Computed values

compound, symmetry, method, result, experimental value
BaSrNH, R3m, r²SCAN+rVV10, theoretical density 4.71 g/cc; energy relative to competing phases 23 meV atom⁻¹; crystal binding energy relative to isolated atoms 3.57 eV/atom, -
AlO(OH), Pmn21, r²SCAN+rVV10, theoretical density 3.56 g/cc; energy relative to competing phases 22 meV atom⁻¹; crystal binding energy relative to isolated atoms 5.47 eV/atom, density 3.533 g/cm³ (δ)
BaAg2GeS4, I222, r²SCAN+rVV10, theoretical density 4.93 g/cc; energy relative to competing phases -33 meV atom⁻¹; crystal binding energy relative to isolated atoms 4.05 eV/atom, "BaAg2GeS4 (tetragonal, I-42m): density 4.93 g/cm³ (calculated from X-ray cell)"
rhombohedral Sr₃GeS₄, "R3m, rhombohedral", DFT (r2SCAN), theoretical density 3.58 g/cc; energy relative to competing phases 30 meV atom⁻¹; crystal binding energy relative to isolated atoms 4.55 eV/atom, -
monoclinic Te₃Cl₂, "P2₁/c, monoclinic", r²SCAN+rVV10, theoretical density 4.88 g/cc; energy relative to competing phases -18 meV atom⁻¹; crystal binding energy relative to isolated atoms 2.45 eV/atom, "density 4.98 g/cm³ (single crystal, X-ray)"
cubic Ni₂CuSn, "Fm3̄m, cubic", DFT (r2SCAN), theoretical density 9.61 g/cc; energy relative to competing phases 39 meV atom⁻¹; crystal binding energy relative to isolated atoms 4.21 eV/atom; N(EF) 0.51 per eV per atom, -
Rb2AlBO4, F-43m, DFT (r2SCAN), theoretical density 4.35 g/cc; energy relative to competing phases 95 meV atom⁻¹; crystal binding energy relative to isolated atoms 5.35 eV/atom, -
tetragonal Na₁₆In₂S₇, "I4/mmm, tetragonal", r²SCAN+rVV10, theoretical density 2.34 g/cc; energy relative to competing phases 36 meV atom⁻¹; crystal binding energy relative to isolated atoms 2.87 eV/atom; N(EF) 0.10 per eV per atom, -
rhombohedral Ca₃Hg₄Po, "R3̄m, rhombohedral", DFT (PBEsol), theoretical density 8.63 g/cc; N(EF) 0.35 per eV per atom, -
monoclinic CsSnF₅, "C2/m, monoclinic", DFT (r2SCAN), theoretical density 4.52 g/cc, -
orthorhombic KNbO₂F₂, "Cmc2₁, orthorhombic", r²SCAN+rVV10, theoretical density 3.76 g/cc; energy relative to competing phases 6 meV atom⁻¹; crystal binding energy relative to isolated atoms 5.68 eV/atom, -
cubic double perovskite Ba₂YNbO₆, -, r²SCAN+rVV10, theoretical density 6.12 g/cc; crystal binding energy relative to isolated atoms 6.73 eV/atom, density 6.11 g/cm³
orthorhombic Sr₂Ir₅B₄, "Fmmm, orthorhombic", DFT (r2SCAN), theoretical density 12.34 g/cc; energy relative to competing phases 13 meV atom⁻¹; crystal binding energy relative to isolated atoms 6.46 eV/atom; N(EF) 0.37 per eV per atom, -
Th2RhAu, P21/m, DFT (r2SCAN), theoretical density 12.68 g/cc; energy relative to competing phases -6 meV atom⁻¹; crystal binding energy relative to isolated atoms 6.03 eV/atom; N(EF) 0.69 per eV per atom, -
tetragonal Cs₂(ClO₄)I, "I4̄2m, tetragonal", DFT (r2SCAN), theoretical density 3.63 g/cc, -
VOF, Pmn21, r²SCAN+U, theoretical density 4.33 g/cc; energy relative to competing phases -31 meV atom⁻¹, "VOF (rutile, P42/mnm): density 4.41 g/cm³ (X-ray density, X-ray cell)"